Computed values

Calculations on Mg6CrWN8 in Cm, monoclinic with HSE06 yield a Cr–neighbour distance averaged over the 4 closest atoms of 1.737 Å and a W–neighbour distance averaged over the 4 closest atoms of 1.862 Å.